Calculated properties

Compound & Space group & Case & Method & Remark & Result & experimental value \\
\hline
MgAuCuSn & F-43m, No. 216 & - & r²SCAN & - & average DOS within approximately ±0.2 eV of the Fermi level 0.275 states/eV per atom; average band velocity magnitude at EF 9.838 10⁵ m/s; polarization-averaged intraband plasma energy 6.241 eV; mean ρ0 × λ over crystal directions 13.48 10⁻¹⁶ Ω m² & - \\
Ba3SrPd4Ag2 & C2 & - & vdW-DF-cx & - & average DOS within approximately ±0.4 eV of the Fermi level 0.434 states/eV per atom & - \\
Mg2CdZnTe2Se2 & Pmm2, No. 25 & - & MACE-MPA-0+D3(BJ) (machine-learned potential) & - & formation energy per atom -0.73 eV per atom & - \\
HfTiCN & I41md, No. 109 & in the HfZrCN lattice & r2SCAN+SOC & - & average DOS within approximately ±0.2 eV of the Fermi level 0.337 states/eV per atom & - \\
B4 MgSe & - & under biaxial strain of +1.2% in the (10-10) plane & r²SCAN & - & volume 26.5 A^3/atom & - \\
TiAlO3 & R-3, No. 148 & - & PBEsol+DMFT & - & highest long-lived on-site d-electron moment in the paramagnetic (PM) phase 0.627 μB; max. instantaneous d moment 1.361 μB; quasiparticle mass enhancement 1/Z 2.166 & - \\
Cd2AsI & I-42d, No. 122 & at p = 1 GPa & CAM-B3LYP & - & wavenumber of the lowest-lying optical phonon at the Brillouin zone centre (negative if imaginary) 30.39 cm-1 & - \\
TiSn3S3Se5 & P3m1, No. 156 & under uniaxial strain of +0.8% in the [1-100] direction & HSE06+D3(BJ) & doubtful: the cells may differ in a second way, such as a distortion that only some of them made, so their differences needn't come from the stated change & calculated bandgap energy 1.02 eV & - \\
CsCl-type ScRh & - & - & GGA-PBEsol & - & isotropic aggregate VP 5.584 km/s; transverse wave speed cT in a polycrystalline solid 2.854 km/s; θD from the mean sound velocity 376.3 K & Debye temperature = 409 K (CsCl type, calorimetric, extrapolated to 0 K) \\
Sc4YAl3N8 & R3m, No. 160 & - & r2SCAN+D3(BJ) & doubtful: it includes the strain energy of another functional's geometry & formation energy per atom -1.83 eV per atom & - \\
In5PAs4 & I-4m2 & - & r²SCAN & doubtful: the gap is so narrow that the bands may be inverted & electron effective mass m* 0.02 m_e & - \\
Sc4TiNbIn6 & I4/mmm, No. 139 & - & HISS & - & volume 21.2 A^3/atom & - \\
NaYSSe & R3m & - & RPA@r2SCAN & - & formation energy per atom -2.12 eV per atom & - \\
Li2AcBSe2S2 & Fmm2, No. 42 & - & GGA-PBEsol & - & electron effective mass m* 0.43 m_e & - \\
Hf3O & R-3c, No. 167 & - & BEEF-vdW & - & average DOS within approximately ±0.2 eV of the Fermi level 0.316 states/eV per atom & - \\
CdHg3F8 & Pm, No. 6 & - & r2SCAN+SOC & - & electron effective mass m* 0.29 m_e & - \\
6H-SiC & P63mc & +3% biaxial strain in the (11-20) plane, other dimensions held & GGA-PBEsol & - & energy difference ΔE with respect to the unstrained lattice 31.73 meV per atom; mean biaxial stress (tension positive) 15.45 GPa & - \\
MgCdZn3Te5 & Imm2, No. 44 & - & GGA-PBEsol & doubtful & εs 10.8 & - \\
PdAl2 & Fm-3m & - & LDA & - & formation energy per atom -0.65 eV per atom & - \\
CdSb2PbO6 & R3, No. 146 & - & GGA-PBEsol & without LO-TO splitting & highest-frequency Γ mode without LO–TO splitting 608 cm-1 & - \\
MgTaAu2 & I4/mmm, No. 139 & in the MgTaIr2 lattice & r²SCAN & - & bulk resistivity × MFP, basal plane 9.468 10⁻¹⁶ Ω m²; ρλ along the c-axis 14.45 10⁻¹⁶ Ω m² & - \\
LiSe & Cmce, No. 64 & - & r²SCAN & doubtful: it relaxed to a cell whose proportions differ from the given one's by over 8% & wavenumber of the lowest-lying optical phonon at the Brillouin zone centre (negative if imaginary) -59.29 cm-1; average ε∞ 6.040; orientationally averaged refractive index in the long-wavelength limit 2.458 & - \\
Ti2AlSiGe & Imm2 & - & PBEsol+DMFT & - & highest long-lived on-site d-electron moment in the paramagnetic (PM) phase 0.111 μB; max. instantaneous d moment 1.654 μB; quasiparticle mass enhancement 1/Z 1.161 & - \\
SrAg5 & F-43m, No. 216 & in the LaAg5 lattice & GGA-PBEsol & - & electron-phonon coupling strength λ 0.268; electron mean free path at 300 K 12.90 nm & - \\
Na2LiLu3S6 & C2/m, No. 12 & - & GGA-PBEsol & - & formation energy per atom -1.86 eV per atom & - \\
SrZrN2 & R-3m, No. 166 & - & PET-OMAD-S (machine-learned potential) & - & volume 14.2 A^3/atom & - \\
Si3C & P-3m1, No. 164 & under uniaxial strain of +3% in the [11-20] direction & CHGNet 0.3.0 (machine-learned potential) & doubtful: it relaxed to a cell whose proportions differ from the given one's by over 8%; without LO-TO splitting & highest-frequency Γ mode without LO–TO splitting 694 cm-1 & - \\
Zr2AsP & R3m, No. 160 & - & GGA-PBEsol & doubtful & c-axis unscreened plasma energy 1.175 eV; ρλ along the c-axis 121.1 10⁻¹⁶ Ω m² & - \\
Ba3WO6 & C2/m & - & r²SCAN & - & a 10.53 Å; unit cell dimension b 6.110 Å; unit cell dimension c 6.317 Å; ρ_calc 6.779 g/cm³; avg. NN distance rNN 2.149 Å; β (conventional cell) 123.5 degrees & - \\
La6Al3Zn2Cd & Cmmm, No. 65 & - & GGA-PBEsol & - & calculated bandgap energy 0.00 eV & - \\
W3MoN4 & Pm, No. 6 & - & HISS+SOC & - & average DOS within approximately ±0.2 eV of the Fermi level 0.535 states/eV per atom & - \\
Ge3S4Te2 & P-3m1 & - & HSE & - & average DOS within approximately ±0.2 eV of the Fermi level 0.353 states/eV per atom & - \\